DFT results

DFT-PBEsol run on CHf₂N (R3̄m) finished: DOS near EF (about ±0.2 eV) = 0.226 states/eV per atom, average vF = 9.080 10⁵ m/s, intraband plasma frequency ωp (isotropic average) = 6.878 eV, intraband plasma energy for polarisation parallel to the basal plane = 6.941 eV, intraband plasma frequency ωp (E ∥ c) = 6.749 eV, bulk resistivity × MFP, directional mean = 10.23 10⁻¹⁶ Ω m²